First-principles data

With r2SCAN, we obtain for Ni3CoLa2P4 in P-4m2 a minimum nickel–phosphorus bond distance d_min of 2.27 angstrom, a minimum cobalt–phosphorus bond distance d_min of 2.36 angstrom and a minimum lanthanum–phosphorus bond distance d_min of 3.08 angstrom.
With r2SCAN, we obtain for Sc2Co3Ir in P63/mmc a nearest-neighbour Co–Co distance of 2.35 angstrom, a minimum cobalt–iridium bond distance d_min of 2.57 angstrom and a minimum scandium–iridium bond distance d_min of 2.85 angstrom.
With r2SCAN, we obtain for Y2Pd3Zn5 in C2/c a minimum palladium–zinc bond distance d_min of 2.52 angstrom and a minimum yttrium–palladium bond distance d_min of 2.87 angstrom.
With r2SCAN, we obtain for CaMgO2 in Pnma a minimum magnesium–oxygen bond distance d_min of 2.02 angstrom and a minimum calcium–oxygen bond distance d_min of 2.36 angstrom.
Calculations on Rh4HfSc5 in P4/mmm with r2SCAN yield a minimum scandium–rhodium bond distance d_min of 2.78 angstrom and a minimum scandium–hafnium bond distance d_min of 3.18 angstrom.
With r2SCAN, we obtain for LaZrF7 in P21 a minimum zirconium–fluorine bond distance d_min of 2.01 angstrom and a minimum lanthanum–fluorine bond distance d_min of 2.32 angstrom.
With r2SCAN, we obtain for Sn3Pt2PdYLa2 in Amm2 a minimum palladium–tin bond distance d_min of 2.79 angstrom, a minimum platinum–tin bond distance d_min of 2.85 angstrom, a minimum yttrium–platinum bond distance d_min of 3.05 angstrom and a minimum lanthanum–platinum bond distance d_min of 3.11 angstrom.
Calculations on ZnMg3Sr in P21/m with r2SCAN yield a minimum magnesium–zinc bond distance d_min of 2.78 angstrom and a minimum strontium–zinc bond distance d_min of 3.24 angstrom.
With r2SCAN, we obtain for Sn6Ru4Y in I-42m a minimum ruthenium–tin bond distance d_min of 2.58 angstrom and a minimum yttrium–ruthenium bond distance d_min of 3.25 angstrom.
With r2SCAN, we obtain for MnAl4 in Cm a minimum manganese–aluminum bond distance d_min of 2.43 angstrom and a nearest-neighbour Al–Al distance of 2.56 angstrom.
With r2SCAN, we obtain for PdBi2LiO6 in R3 a minimum palladium–oxygen bond distance d_min of 1.99 angstrom, a minimum lithium–oxygen bond distance d_min of 2.01 angstrom and a minimum bismuth–oxygen bond distance d_min of 2.25 angstrom.
With r2SCAN, we obtain for InAg7F12 in R-3 a minimum indium–fluorine bond distance d_min of 2.09 angstrom and a minimum silver–fluorine bond distance d_min of 2.14 angstrom.
With r2SCAN, we obtain for Cr2Ti4Ge3C3 in C2/c a minimum chromium–carbon bond distance d_min of 2.06 angstrom, a minimum titanium–carbon bond distance d_min of 2.11 angstrom and a minimum chromium–germanium bond distance d_min of 2.63 angstrom.
Calculations on C6H18FeHgN4Sb2Se5 in P-1 with r2SCAN+rVV10 yield a minimum nitrogen–hydrogen bond distance d_min of 1.02 angstrom, a minimum hydrogen–carbon bond distance d_min of 1.09 angstrom, a minimum nitrogen–carbon bond distance d_min of 1.47 angstrom, a minimum nitrogen–iron bond distance d_min of 2.09 angstrom, a minimum iron–selenium bond distance d_min of 2.50 angstrom and a minimum hydrogen–selenium bond distance d_min of 2.53 angstrom.
Calculations on GaZn2Ag5Mg in Cmc21 with r2SCAN yield a minimum silver–gallium bond distance d_min of 2.64 angstrom, a minimum magnesium–silver bond distance d_min of 2.74 angstrom and a minimum silver–zinc bond distance d_min of 2.77 angstrom.
With r2SCAN+rVV10, we obtain for AgK3Te4 in Immm a minimum silver–tellurium bond distance d_min of 2.75 angstrom and a minimum potassium–tellurium bond distance d_min of 3.47 angstrom.
With r2SCAN+rVV10, we obtain for Nb2Cs3Cl9 in P63/mmc a minimum niobium–chlorine bond distance d_min of 2.44 angstrom and a minimum cesium–chlorine bond distance d_min of 3.49 angstrom.
Calculations on Sc2CBi in P63/mmc with r2SCAN yield a minimum scandium–carbon bond distance d_min of 2.32 angstrom and a minimum scandium–bismuth bond distance d_min of 3.17 angstrom.
With r2SCAN, we obtain for ZnNi9As2 in I4/mmm a minimum nickel–arsenic bond distance d_min of 2.46 angstrom, a nearest-neighbour Ni–Ni distance of 2.47 angstrom and a minimum nickel–zinc bond distance d_min of 2.49 angstrom.
With r2SCAN, we obtain for Al3In4AgSr2 in P-4m2 a minimum indium–aluminum bond distance d_min of 2.69 angstrom, a minimum silver–indium bond distance d_min of 2.79 angstrom and a minimum strontium–indium bond distance d_min of 3.53 angstrom.
Calculations on ZnCaTeO5 in C2/c with r2SCAN yield a minimum tellurium–oxygen bond distance d_min of 1.89 angstrom, a minimum zinc–oxygen bond distance d_min of 1.92 angstrom and a minimum calcium–oxygen bond distance d_min of 2.40 angstrom.
Calculations on Pt5VGe in P4/mmm with r2SCAN yield a minimum platinum–germanium bond distance d_min of 2.53 angstrom, a nearest-neighbour Pt–Pt distance of 2.75 angstrom and a minimum vanadium–platinum bond distance d_min of 2.75 angstrom.
Calculations on Al11NbCa in C2/m with r2SCAN yield a nearest-neighbour Al–Al distance of 2.65 angstrom, a minimum niobium–aluminum bond distance d_min of 2.66 angstrom and a minimum calcium–aluminum bond distance d_min of 3.30 angstrom.
With r2SCAN, we obtain for Co3Dy2Si5 in C2/c a minimum cobalt–silicon bond distance d_min of 2.24 angstrom and a minimum dysprosium–silicon bond distance d_min of 2.84 angstrom.